First-principles data

## Mg$_{2}$Zn$_{3}$S$_{3}$Se$_{2}$ (Cm)
r²SCAN+D4 results
formation energy referenced to the Cm phases of Zn$_{5}$S$_{3}$Se$_{2}$ and Mg$_{5}$S$_{3}$Se$_{2}$: 25.92 meV per atom